When melt-quenched amorphous aluminum magnesium oxide (Al0.8Mg0.2O1.4) is calculated with r²SCAN+rVV10 (remark: a learned potential made the glass), the ρ is 3.063 g cm⁻³, the elastic modulus (E) is 148 GPa, the avg. CN of cations is 4.55, the average distance between bonded atoms is 1.847 angstrom and the formation energy E_f is -3.17 eV atom⁻¹. We ran r²SCAN+rVV10 on melt-quenched amorphous hafnium yttrium magnesium aluminum oxide (Hf0.62Y0.19Mg0.13Al0.06O1.745) (remark: a learned potential made the glass) and found that its ρ is 7.753 g cm⁻³, its elastic modulus (E) is 141 GPa, its avg. CN of cations is 6.05, its average distance between bonded atoms is 2.124 angstrom and its formation energy E_f is -3.66 eV atom⁻¹. We ran r²SCAN+rVV10 on melt-quenched amorphous Se-Te-Ge-In (18 at.% Te, 8 at.% Ge and 7 at.% In, balance Se) (remark: a learned potential made the glass) and found that its ρ is 4.780 g cm⁻³, its elastic modulus (E) is 17.1 GPa, its ⟨CN⟩ is 2.44, its average distance between bonded atoms is 2.512 angstrom and its formation energy E_f is -0.0891 eV atom⁻¹. When amorphous Hf40Al29Y17Sc14 oxynitride with 37% N is calculated with r²SCAN+rVV10 (remark: a learned potential made the glass), the ρ is 6.601 g cm⁻³, the elastic modulus (E) is 151 GPa, the avg. CN of cations is 5.33, the average distance between bonded atoms is 2.097 angstrom and the formation energy E_f is -2.84 eV atom⁻¹. When a-Zr-Ti-Ni (24 at.% Ti and 22 at.% Ni, balance Zr) is calculated with r2SCAN (remark: a learned potential made the glass), the ρ is 6.480 g cm⁻³, the ⟨CN⟩ is 12.3, the average distance between bonded atoms is 2.995 angstrom and the formation energy E_f is -0.0794 eV atom⁻¹. When amorphous Mg50Si50 oxide is calculated with r²SCAN+rVV10 (remark: a learned potential made the glass), the ρ is 2.738 g cm⁻³, the elastic modulus (E) is 90.1 GPa, the avg. CN of cations is 4.40, the average distance between bonded atoms is 1.846 angstrom and the formation energy E_f is -2.98 eV atom⁻¹. We ran a learned potential on amorphous Si57Ta43 oxynitride with 12% N and found that its ρ is 4.429 g cm⁻³, its atomic number density is 65.02 atoms/nm³ and its cation coordination number (average) is 4.477. We ran r²SCAN+rVV10 on amorphous In51Ge22Si14Zn13 oxide (remark: a learned potential made the glass) and found that its ρ is 5.525 g cm⁻³, its elastic modulus (E) is 87.0 GPa, its avg. CN of cations is 4.98, its average distance between bonded atoms is 2.006 angstrom and its formation energy E_f is -1.94 eV atom⁻¹. When melt-quenched amorphous hafnium tantalum oxide (Hf0.83Ta0.17O2.085) is calculated with r²SCAN+rVV10 (remark: a learned potential made the glass), the ρ is 9.177 g cm⁻³, the elastic modulus (E) is 139 GPa, the avg. CN of cations is 6.30, the average distance between bonded atoms is 2.083 angstrom and the formation energy E_f is -3.59 eV atom⁻¹. When melt-quenched amorphous niobium silicon titanium oxide (Nb0.58Si0.35Ti0.07O2.29) is calculated with r²SCAN+rVV10 (remark: a learned potential made the glass), the ρ is 3.478 g cm⁻³, the elastic modulus (E) is 61.6 GPa, the avg. CN of cations is 4.92, the average distance between bonded atoms is 1.845 angstrom and the formation energy E_f is -2.89 eV atom⁻¹. We ran r²SCAN+rVV10 on melt-quenched amorphous aluminum titanium hafnium oxide (Al0.65Ti0.19Hf0.16O1.675) (remark: a learned potential made the glass) and found that its ρ is 4.670 g cm⁻³, its elastic modulus (E) is 158 GPa, its avg. CN of cations is 5.24, its average distance between bonded atoms is 1.909 angstrom and its formation energy E_f is -3.32 eV atom⁻¹. We ran r²SCAN+rVV10 on Hf–Si–Sr–O glass (22.9 at.% Hf, 8.6 at.% Si, 2.7 at.% Sr and 65.8 at.% O) (remark: a learned potential made the glass) and found that its ρ is 7.271 g cm⁻³, its elastic modulus (E) is 119 GPa, its avg. CN of cations is 5.83, its average distance between bonded atoms is 2.078 angstrom and its formation energy E_f is -3.51 eV atom⁻¹.